DFT (PBE) gives B2 FeTi a cell parameter a of 2.954 Å, a theoretical density of 6.678 g/cc, an average nearest-neighbor distance of 2.559 Å and an avg. distance from Fe to its 8 NNs of 2.559 Å. When it is measured, a = 2.976 Å (bcc) and the density is 6.5 g/cm³ (CsCl type). DFT (PBE) predicts that the cubic Ru2Mg3(001) surface in P4132 (3.5 Å slab) has an electron work function of 3.85 eV. SevenNet-l3i5 (machine-learned potential) gives arsenic replacing silicon in C54 titanium disilicide in Fddd (biaxial ε∥ = +2.4% on (001), doping level 1/24) a ΔE_sub of -0.05 eV. DFT (PBEsol) gives SiGe2N4 in Fd-3m a theoretical density of 5.789 g/cc, an average nearest-neighbor distance of 1.853 Å, a cell parameter a of 8.074 Å, an avg. distance from Ge to its 4 NNs of 1.990 Å and an avg. distance from Si to its 4 NNs of 1.799 Å. HSE06@PBE gives the rhombohedral ordered Hg0.5Zn0.5S(11-20) surface in R3m (5.9 Å slab) a calculated Eg of 2.53 eV. r2SCAN+D3(BJ)-ATM predicts that the (311) surface of cubic SrF2 in Fm-3m (5.3 Å film) has an electron affinity of 0.91 eV. PET-OMat-S (machine-learned potential) gives rhombohedral CuCoHf2Ge2 in R3m an elastic stiffness c44 of 73.44 GPa, a νH of 0.266, a vL (polycrystal) of 4.763 km/s, a vt (polycrystal) of 2.689 km/s and a Debye characteristic temperature from elastic data of 346.0 K. DFT (LDA) predicts that trigonal NbTaC in P3m1 has a DOS within ~0.4 eV of EF of 0.386 states/eV per atom.